| Formula | Symmetry | Theory | Elastic constant C44 [GPa] | Poisson's ratio (Hill average) | Longitudinal speed of sound in a polycrystal [km/s] | Transverse speed of sound in a polycrystal [km/s] | Elastic Debye temperature [K] |
|---|---|---|---|---|---|---|---|
| B2 Co1 Ir1 Sr1 | I4̄m2 | PET-OMat-S (machine-learned potential) | 33.86 | 0.242 | 4.850 | 2.830 | 376.4 |
| C1 Sc4 Sn2 | I4/mmm | PET-MAD-S 1.6 (machine-learned potential) | 16.49 | 0.296 | 5.146 | 2.772 | 332.4 |